[r2SCAN+SOC] Ag2 S1 Se2 Te1 Y2 (Cm): electron effective mass = 0.48 m_0
[OFR2] Al1 N4 Sc3 (Cmmm): cell volume per atom = 10.6 Å^3/atom